formula; system; functional; remark; result
α-cristobalite SiO2(101) with 4.9 single silanols per nm²; "surface O atom (bonded to Si, and to Hf of the adsorbate; 0.3 Å below the adsorbate-free surface's top heavy atom) beside the adsorbed product of the step O-HfCl3* + MeOH → O-HfCl2(OMe)* + HCl (earlier: HfCl4 binds at O-H and loses Cl as HCl), coverage 0.61 per nm²"; r2SCAN ΔSCF on r2SCAN+rVV10 geometries; "its lab check passed, but had no case like this; the product may have lower forms"; "O 1s BE (vs. E_vac of the adsorbate-free surface, one-point calibration to experiment) 537.10 eV; binding energy offset of the oxygen 1s photoemission peak from the substrate's own peak -0.87 eV; initial-state component of the O 1s binding energy shift with respect to the substrate line -0.27 eV; final-state contribution to the O 1s core-level shift relative to the substrate peak -0.60 eV"
a-InGaZnO4 cooled at a rate of 270 × 10¹² K/s; "O atom (bonded to 1 In, 1 Ga and 1 Zn; 3.32 Å from the defect) at an O vacancy holding one H (charge +1; as H on metal; the missing O was bonded to 2 In, 1 Ga and 1 Zn; nearest metals Ga at 1.8 Å, Zn at 2.2 Å, In at 2.6 Å, In at 2.8 Å and Ga at 3.3 Å)"; LAK on r2SCAN geometries; "such values missed their lab check; a learned potential made the glass"; ¹⁷O quadrupolar coupling constant C_Q 4.15 MHz